{"formula": "V₄CP₂", "sg": "P6̄2m", "case": "(112̄0) face, 2 P termination above 2 V", "xc": "DFT (r2SCAN)", "work function [eV]": 4.18}